First-principles data

orthorhombic Li<sub>8</sub>Sb<sub>2</sub>Po [Immm] by r2SCAN → electron DOS mass m<sub>de</sub> 0.56 mₑ, N<sub>c</sub> at 300 K 1.1e+19 per cm³, energy offset of the second conduction band from the first 0.93 eV, m<sub>h</sub> 0.48 mₑ, effective hole mass for density of states calculations 1.6 mₑ, valence-band effective DOS at 300 K 5e+19 per cm³
triclinic Cu<sub>4</sub>Ba<sub>2</sub>Te<sub>4</sub>O<sub>11</sub>Cl<sub>4</sub> [P-1] by r2SCAN → electron DOS mass m<sub>de</sub> 7.7 mₑ, N<sub>c</sub> at 300 K 5.4e+20 per cm³, spacing of the two lowest conduction bands in the spin channel of the CBM 0.00 eV, m<sub>h</sub> 36 mₑ, effective hole mass for density of states calculations 12 mₑ, valence-band effective DOS at 300 K 9.9e+20 per cm³